| crystal | symmetry | system | theory | remark | result |
|---|---|---|---|---|---|
| KAuCl2 | P6_3/mmc | substitutional iodine on the chlorine site (ICl), 1 in 16 | PBEsol | - | theoretical widest gap near the Fermi level 3.423 eV; theoretical gap between filled and empty levels 3.423 eV |
| Hg3ZnS4 | P-43m | Sb substituting for Zn, 1 in 4 | HSE06 | doubtful: it includes the strain energy of another functional's geometry | substitution energy 3.4 eV |
| Ti$_2$Ta$_3$NbMn$_6$ | I4mm | - | PBEsol | - | theoretical band gap 0.0 eV |
| PtPd$_2$Au | C2/m | - | PBEsol | doubtful: it relaxed to a cell whose proportions differ from the given one's by over 8%; without LO-TO splitting | highest zone-center phonon frequency 210 cm⁻¹ |
| Ni7Cu2 | P-62m | - | EAM (force field) | - | volume 11 Å³ per atom |
| CuC4N2H4Cl2 | - | sheet | HSE06 | - | electron affinity 3.8 eV |
| InAl4PSb4 | I-4 | (100) surface, 9.6 Å film | HSE06 | - | electron affinity 4.3 eV |
| NbWIrO$_9$ | P3 | neutral point defect $\mathrm{W_{i}}$, 36-atom supercell, referenced to the pure elements | GAM | doubtful: it includes the strain energy of another functional's geometry | formation energy -5.9 eV |
| Mo$_5$Ru$_8$Co | Cm | point defect $\mathrm{Ti_{Mo}}$ (next to 8 Mo and 4 Ru), sublattice concentration 1/15 | r2SCAN+rVV10 | - | density of states within about 0.4 eV of the Fermi level 0.961 states/eV per atom |
| Cd$_4$Hg$_2$S$_3$Se$_3$ | Pmm2 | neutral point defect $\mathrm{V_{Cd}}$ (site 4 of 4), 24-atom supercell, referenced to the pure elements | r2SCAN | - | formation energy 4.2 eV |
| Hg$_2$SSe | I-42d | - | PBEsol+D3(BJ) | doubtful: it includes the strain energy of another functional's geometry | formation energy -0.2 eV per atom |
| Mg$_3$Sn$_5$O$_8$ | Pm | neutral point defect $\mathrm{V_{Sn}}$ (site 4 of 5), simulation box of 32 atoms | r2SCAN+D3(BJ) | - | theoretical widest gap near the Fermi level 1.582 eV; theoretical gap between filled and empty levels 0.000 eV |
| ZrPtNi4 | F-43m | neutral N interstitial, 24-atom cell | PBEsol | - | density of states within about 0.4 eV of the Fermi level 0.988 states/eV per atom |
| zircon-type GdCrO$_4$ | - | (110) facet, 10.1 Å thin film | HSE06 | - | ionization potential 6.4 eV |
| La$_3$Ti$_2$N$_6$ | - | thin (101)-oriented layer, ~8 Å thick, indexed on the ordered crystal's axes, outermost Ti replaced by Cr | PBEsol | - | net magnetic moment 0.1 μB per atom |
| AgIn$_2$AsSe$_2$ | I-4m2 | - | PET-OMAD-S (machine-learned potential) | - | elastic constant C44 24.22 GPa; Poisson's ratio (Hill average) 0.350; longitudinal speed of sound in a polycrystal 3.618 km/s; transverse speed of sound in a polycrystal 1.738 km/s; elastic Debye temperature 192.4 K |